Calculated properties

crystal & system & method & remark & result \\
\hline
amorphous 3:2:1 indium-gallium-zinc oxide & In atom (bonded to 6 O at 2.09 to 2.36 Å) (the lower in coupling of 2 such), defect-free, melt-quenched sample 5 & r2SCAN with semicore states & such values missed their lab check, which had only other elements; a learned potential made the glass & quadrupole coupling C_Q of ¹¹⁵In -263 MHz \\
reaction AlH(Me-amd)* → Al(Me-amd)* + H* on Al/Cu-terminated θ-CuAl2(101) & Me-amd: N,N'-dimethylacetamidinate & RPBE//rev-vdW-DF2 & this method puts whole depositions too far uphill & reaction energy (each species adsorbed separately) -0.28 eV \\